Calculated properties

orthorhombic Ga1 Pd4 in Cmmm / HSE / density of states within about 0.2 eV of the Fermi level 0.335 states/eV per atom / shear modulus (Hill average) 43.50 GPa / Young's modulus (Hill average) 118.7 GPa / Poisson's ratio (Hill average) 0.364 / longitudinal speed of sound in a polycrystal 4.438 km/s / transverse speed of sound in a polycrystal 2.049 km/s
orthorhombic Ba in Cmcm / r²SCAN / density of states within about 0.2 eV of the Fermi level 1.200 states/eV per atom / mean Fermi velocity 3.008 10⁵ m/s
cubic C1 Hf1 N3 Ti3 in Pm-3m / GGA-PBEsol / density of states within about 0.2 eV of the Fermi level 0.339 states/eV per atom / shear modulus (Hill average) 204.9 GPa / Young's modulus (Hill average) 497.2 GPa / elastic constant C11 643.7 GPa / elastic constant C12 111.6 GPa / elastic constant C44 171.9 GPa
L12 NbRh3, under biaxial strain of +3% in the (110) plane, other dimensions fixed / HSE / density of states within about 0.2 eV of the Fermi level 0.390 states/eV per atom / mean Fermi velocity 6.463 10⁵ m/s / energy relative to the unstrained cell 51.01 meV/atom / mean in-plane stress, positive in tension 17.63 GPa
rhombohedral ordered HgS0.25Se0.75 in R-3m / rev-vdW-DF2 (remark: doubtful) / density of states within about 0.2 eV of the Fermi level 0.477 states/eV per atom
trigonal Bi2 Co1 O6 in P-31m / LDA+U / density of states within about 0.2 eV of the Fermi level 0.185 states/eV per atom / spin polarisation near the Fermi level -93.13 % / largest spin moment on one atom 2.667 μB
Mg3IrNi2In3 in P-62m / optB88-vdW / density of states within about 0.2 eV of the Fermi level 0.421 states/eV per atom
tetragonal ordered ZrIn0.5Al0.5 in P4/mmm, ε_biax = -0.5% in the (100) plane / HSE / density of states within about 0.2 eV of the Fermi level 0.507 states/eV per atom / mean Fermi velocity 5.169 10⁵ m/s / energy relative to the unstrained cell 0.779 meV/atom / mean in-plane stress, positive in tension -1.070 GPa
cubic Nb3 Rh1 in Pm-3n / MS1 / density of states within about 0.2 eV of the Fermi level 0.678 states/eV per atom
CsCl-type TiRu, [001], [110] shear strain component = +6.75% / LAK / density of states within about 0.2 eV of the Fermi level 0.210 states/eV per atom / mean Fermi velocity 7.027 10⁵ m/s / energy relative to the unstrained cell 20.10 meV/atom / shear stress 6.533 GPa
monoclinic Ag3 La2 Zn1 in Cm / r2SCAN+SOC / density of states within about 0.2 eV of the Fermi level 0.756 states/eV per atom
rhombohedral Al1 Nb2 W3 in R-3m / r2SCAN+SOC / density of states within about 0.2 eV of the Fermi level 0.516 states/eV per atom